Calculated properties

Crystal & System & Functional & Remark & Result \\
\hline
freestanding (101)-oriented tetragonal Hf$_{0.5}$Zr$_{0.5}$O$_2$ (P42/nmc) thin film with a thickness of 5 cation layers & Miller indices referred to a 3.6 × 3.6 × 5.2 Å cell, alternating Hf and Zr planes, 2 H$_2$O adsorbed per 45 Å² cell on each surface & r2SCAN+rVV10 & not checked against measurements; it may have no barrier to the lower form; sensitive to the arrangement of H; only metastable & mean M–(μ_3-O) bond distance on the face with the lower vacuum energy level 2.13 Å; ⟨q$_{Bader}$⟩ of O bound to 3 cations at the lower-E$_{vac}$ surface -1.30 e; mean M–(μ_4-O) bond distance on the face with the lower vacuum energy level 2.26 Å; ⟨q$_{Bader}$⟩ of O bound to 4 cations at the lower-E$_{vac}$ surface -1.35 e; average cation–OH bond length for OH coordinated to 1 cation on the lower-vacuum-level face 2.02 Å; mean net charge per OH from Bader analysis (bound to 1 cation, lower-vacuum-level face) -0.65 e \\
a free-standing (-111) film of 5 cation layers cut from monoclinic (P21/c) HfO2 & with 4 H2O taken up on each face per 44 Å² cell & r2SCAN+rVV10 & not checked against measurements; some molecules are loosely bound and turn easily; sensitive to the arrangement of H & ⟨M–O⟩ bond length of 3-coordinated O at the higher-vacuum-level termination 2.12 Å; average Bader charge of 3-fold cation-coordinated oxygen at the higher-vacuum-level surface -1.32 e; ⟨M–O⟩ bond length of 4-coordinated O at the higher-vacuum-level termination 2.17 Å; average Bader charge of 4-fold cation-coordinated oxygen at the higher-vacuum-level surface -1.35 e; ⟨d(OH–cation)⟩ for OH bound to 1 cation (higher-vacuum-level surface) 2.15 Å; average Bader charge of OH bonded to 1 cation on the surface with the higher vacuum level -0.69 e \\
a free-standing (-101) film of 8 cation layers cut from monoclinic (P21/c) ZrO2 & with 3 H2O taken up on each face per 35 Å² cell & r2SCAN+rVV10 & not checked against measurements & average bond length d$_{avg}$ of surface O coordinated to 3 metal atoms 2.10 Å; Bader partial charge averaged over surface oxygen atoms bridging 3 cations -1.30 e; mean OH–cation bond distance for surface OH with 1 cation neighbour 2.11 Å; average Bader charge of surface OH bonded to 1 cation -0.69 e; mean d(M–OH) for surface OH bonded to 2 cations 2.15 Å; Bader group charge averaged over surface OH species with 2-fold cation coordination -0.68 e \\